Computed values

| Formula | System | Theory | Remark | log10(reaction probability per collision from the gas) at 300 °C, site blocking by the layer ignored |
|---|---|---|---|---|
| the reaction N2H4* → 2 NH2* on Ru(0001) precovered with 5.9 CH3 per nm² | 1.02 nm² cell | harmonic transition-state theory on optB88-vdW//rev-vdW-DF2 | the same calculation in rev-vdW-DF2 missed its lab check on clean surfaces' barriers; any barrier to entering the layer is left out | 0.0 |